First-principles data

According to LAK on r²SCAN geometries, an O atom (bonded to 1 In, 1 Ga and 1 Zn; to 1 Ga and 2 Zn without the defect; 3.00 Å from the defect) at an O vacancy holding one H (charge +1; as H on metal; the missing O was bonded to 1 Ga and 2 Zn; nearest metals Zn at 1.9 Å, Zn at 2.1 Å, Ga at 2.1 Å, Zn at 2.8 Å and In at 3.3 Å) in amorphous InGaZnO4 (remark: such values missed their lab check; a learned potential made the glass; includes a lasting rearrangement of the glass) has a ¹⁷O C_Q of -3.39 MHz.

At the optB88-vdW//rev-vdW-DF2 level, the Al(C₂H₅)₃Cl + ScCl₂ → Al(C₂H₅)₂Cl + Sc(C₂H₅)Cl₂ reaction with all species adsorbed on Al/Sc-terminated Al₃Sc(111) (remark: the same calculation in rev-vdW-DF2 missed its lab check; the saddle is only one stage's, and another may be higher; DFT didn't follow the whole path) shows an ETS − EIS, with the reactants adsorbed separately as the initial state of 0.20 eV.

According to PBEsol ΔSCF on r²SCAN+rVV10 geometries, a surface O atom (bonded to Si, and to Hf of the adsorbate; 0.4 Å below the adsorbate-free surface's top heavy atom) beside the adsorbed product of the step O-Hf(C5H5)(NMe2)2* + iPrOH → O-Hf(C5H5)(NMe2)(OiPr)* + HNMe2 (earlier: HfCp(NMe2)3 binds at O-H and loses NMe2 as HNMe2) on α-cristobalite SiO₂(101) with 4.9 Q³ silanols/nm² (coverage = 0.61/nm2) (remark: its lab check passed, but had no case like this; the product may have lower forms) has an O 1s binding energy (referenced to the vacuum level of the adsorbate-free surface, calibrated to one measured line) of 536.53 eV and an O 1s BE shift from the substrate signal of -1.41 eV.

According to DFT (r2SCAN), an O atom (neighbours Zn at 1.91 Å (which has 4 O), Zn at 1.91 Å (4 O), Zn at 1.96 Å (4 O), Zn at 2.30 Å (5 O); 2.58 Å from the defect) at an O vacancy (charge +2; the missing O was bonded to 1 In and 2 Zn; nearest metals Zn at 2.2 Å, Zn at 2.3 Å, In at 2.4 Å, Zn at 3.1 Å and In at 3.1 Å) in amorphous In-Ga-Zn-O (In:Ga:Zn = 2:1:3) (remark: such values missed their lab check; a learned potential made the glass) has a ¹⁷O C_Q of 4.36 MHz and an asymmetry parameter of the nuclear quadrupole interaction of 0.37.

According to ωB97M-V//r²SCAN+rVV10, the ligand transfer F* + AlCl(CH3)2 → CH3* + AlFCl(CH3), which hands CH3 to a top In atom (originally bonded to 6 F) on InF3(01-12) (1.17 nm² cell) (remark: r2SCAN+rVV10 missed its lab check on barriers) has an activation energy from the adsorbed state of 0.37 eV, a relative energy of the transition state, with the separated reactants as zero of -1.76 eV, a reverse barrier from the adsorbed products of 0.31 eV and a largest cumulative energy rise from any state to a later one on the reaction and desorption pathway of 1.78 eV.

At the hybrid DFT (HSE06) level, an O vacancy holding one H (charge 0; as H on metal; the missing O was bonded to 3 Ga; nearest metals Ga at 1.8 Å, Ga at 2.0 Å, Ga at 2.1 Å, Ga at 3.2 Å and Ga at 3.4 Å) in a-Ga₂O₃ (remark: not checked against measurements; a learned potential made the glass) shows a ΔE vs. the mean of the q+1 and q−1 charge states (state q never stable if ΔE > 0) of 0.69 eV.

Experiment gives ZnO (P63mc) a defect level above the valence band of 1.46 eV (for N, deep acceptor, (0/-1) transition, N on O site, photoluminescence). Experiment gives ZnO (wurtzite, P63mc) a defect level above the valence band of 209 meV (for N, acceptor, bulk ZnO, DAP photoluminescence). At the HISS level, substitutional N on the O site in zincite (ZnO) (total spin moment of 1 μB in the 0 charge state and 0 μB in the -1 charge state) (remark: this level is far from its measurements; this method missed its lab check) shows a (0/1−) level relative to the valence band maximum of 1.99 eV and a (0/1−) level's depth below the conduction band minimum of 1.47 eV.

According to rev-vdW-DF2, epitaxial Rh strained to the in-plane lattice of Ni(100) (remark: the same calculation in r2SCAN+rVV10 missed its lab check on wetting; the program warned about an electronic state) has a first-monolayer subsurface energy relative to the surface overlayer, per atom (negative if burial is favoured) of 0.10 eV.

According to hybrid DFT (HSE06), interstitial F in amorphous In-Ga-Zn oxide (In:Ga:Zn = 1:2:1) (at a site where it rests at charge -1 as a fluoride ion, with F bonded to Zn at 2.05 Å, Zn at 2.14 Å, In at 2.38 Å, Fermi level at the conduction band minimum, against ½F2) (remark: a learned potential made the glass; not checked against measurements; one site in one model) has a defect formation energy, q = -1 of -3.24 eV.

At the scalar-relativistic CCSD(T) level, the isolated neutral Cu–Kr diatomic system (state: lowest found, energy reference: free atoms) (remark: not checked against measurements) shows an interaction energy ΔE_int at 1.4 Å of 18.38 eV, an interaction energy ΔE_int at 1.5 Å of 11.79 eV, an interaction energy ΔE_int at 1.6 Å of 7.524 eV, an interaction energy ΔE_int at 1.8 Å of 3.051 eV, an interaction energy ΔE_int at 2 Å of 1.271 eV and an interaction energy ΔE_int at 2.2 Å of 0.575 eV.

According to r²SCAN ΔSCF, an O atom (neighbours Ga at 1.82 Å (which has 4 O), Zn at 1.96 Å (5 O), Ga at 2.01 Å (5 O), Zn at 2.28 Å (4 O); 3.37 Å from the defect) at interstitial H (charge -1; as H on metal; nearest metals In at 1.8 Å, Zn at 2.2 Å, Zn at 2.9 Å, Zn at 2.9 Å and Ga at 3.1 Å) in amorphous In-Ga-Zn oxide (In:Ga:Zn = 1:3:2) (remark: not checked against measurements; a learned potential made the glass; usually not the lowest form at this charge; includes a lasting rearrangement of the glass; without the cell's charged background, about 0.2 eV higher per unit of positive charge) has an EB(O 1s) − ⟨EB(O 1s, defect-free film)⟩ of 0.32 eV.

According to HSE06 on r²SCAN+rVV10 geometries, an unsupported 6-cation-layer ZrO₂ (010) slab cleaved from the monoclinic P21/c phase (NH groups replacing surface oxygen one for one, 1 per 27 Å² on each face) (remark: not checked against measurements; sensitive to the arrangement of H) has a vacuum-level difference ΔE_vac between the two sides (absolute value) of 0.00 eV and a change in ionization potential relative to the bare film (from the bulk VBM, averaged over both surfaces) of -1.11 eV.

According to r²SCAN on HSE06 geometries, an interstitial N atom adjacent to Ge at a substitutional site in c-Si (charge 0, spin 1/2, about Cs symmetry, nucleus: Si with 1 N at 1.73 Å and 3 Si at 2.29 to 2.66 Å, with the most spin) has a local spin population from Voronoi analysis of 0.416 electrons.

According to optB88-vdW//rev-vdW-DF2, adsorbed BH₂OC(CH₃)(CHC(CH₃)(O)) on Mo(321) (remark: the same calculation in rev-vdW-DF2 missed its lab check on binding energies) has a Gibbs adsorption energy within the harmonic approximation at 200 °C and 10 Pa of -2.01 eV, a Gibbs adsorption energy within the harmonic approximation at 300 °C and 10 Pa of -1.70 eV and a Gibbs adsorption energy within the harmonic approximation at 400 °C and 10 Pa of -1.40 eV.

According to rev-vdW-DF2, CH3NCH2 adsorbed on Si-terminated TiSi(210) (axes b < c < a) (remark: this method missed its lab check) has an adsorption energy (negative values indicate binding) of -1.72 eV and a reaction energy to form it from the gases CH₄, NH₃ and H₂ of 1.38 eV.

At the HSE06-D3(BJ) on r²SCAN+rVV10 geometries level, an antiparallel bilayer of WSe2 midway between AbA BaB and AbA CbC stacking (sites lettered from the bottom, anions in capitals) (remark: not checked against measurements; sensitive to the layer spacing, which this method didn't relax) shows a total energy relative to the AbA BaB configuration of 42.89 meV per unit cell.

At the rev-vdW-DF2//r²SCAN+rVV10 level, the reaction N-H* + Si3H8 → N-SiH2(SiH3)* + SiH4 on a-Si₂N₂O with mixed termination (1.7 NH₂ + 3.4 OH + 3.4 NH per nm²) (1.18 nm² supercell) (remark: not checked against measurements; its edge-sharing tetrahedra may be unusually reactive; one patch of a glass that a learned potential made; the slab has a lower form) shows a reaction energy with the products still adsorbed, referenced to the separated reactants of -0.68 eV, a reaction energy to the fully separated products, referenced to the separated reactants of -0.42 eV and a ΔE_des (gaseous product) of 0.26 eV.

According to ωB97X-D3(BJ), gaseous AlF3(SMe2) (name: (dimethyl sulfide)trifluoroaluminium) has a r(Al-F) (center to ligand) of 1.669 Å, a distance between Al and S of 2.367 Å, a F-Al-F bond angle (min.) of 115 °, a largest fluorine–aluminum–fluorine bond angle of 119 °, a minimum F-Al-S angle of 99 ° and a widest angle at aluminum between Al–F and Al–S bonds of 101 °.

At the r²SCAN+rVV10 level, La/Nb-codoped HfO₂ in the antipolar Pbca phase, 3.12 cation% La and 3.12 cation% Nb (zero stress, one Hf₃₀LaNbO₆₄ special quasirandom structure (SQS)) shows a mean net Bader charge of La of 2.15 e, a mean net Bader charge of Hf of 2.73 e, a mean net Bader charge of Nb of 2.88 e and a mean net Bader charge of O of -1.36 e.

According to DFT (PBEsol), polar orthorhombic (Pca21) Hf0.5Zr0.5O2 with In on 12.5% of the cation sites and Ta on 12.5% of the cation sites (stress-free, one quasi-random Hf12Zr12In4Ta4O64 cell, uniform polarization reversal through the tetragonal structure) (remark: not checked against measurements) has a ferroelectric switching barrier of 56.7 meV per formula unit, an E_reversed − E_initial (dopants fixed in place) of -0.6 meV per formula unit and a Psp (half the switching charge along c) of 53.1 μC cm⁻².

According to hybrid DFT (HSE06), substitutional Cl on the O site in wurtzite BeO in P6₃mc has a nearest-neighbour distance dNN of Cl (neighbour: Be), charge -1 of 1.95 Å and a magnitude of the Cl displacement from its lattice site for defect charge -1 of 0.04 Å.

At the ωB97M-V//ωB97X-D3(BJ) level, the gas-phase dissociative ionization e⁻ + Co(CO)2(NO)(CNMe) → Co(CO)(NO)(CNMe)⁺ + CO + 2 e⁻ (CNMe: methyl isocyanide) (remark: not checked against measurements; far from the other functionals; spin-contaminated) shows a thermochemical threshold at 0 K of 7.53 eV.

According to PBE0-D3(BJ) on r²SCAN+rVV10 geometries, one triplet O2 molecule in amorphous SiOCN with 11% H (modelled as Si40O40N18C10H14) (remark: not checked against measurements; the glass is a bond-switching model; the search can miss sites where the gas takes an electron or reacts; in some cells the barrier is only a lower bound for its path) has a median activation energy of permeability for 5 model cells (peak of the lowest-barrier path across the glass, gas-phase reference) of 0.61 eV and an overall diffusion barrier along the optimal minimum-energy path (MEP) through the glass, referenced to the lowest-energy site (5-cell median) of 0.87 eV.

At the RPBE//rev-vdW-DF2 level, the reaction N2H4* → NH2NH* + H* on Cu(111) shows an Ea from the adsorbed reactant of 1.52 eV and an Ea,app (from the gas-phase reactant) of 1.32 eV.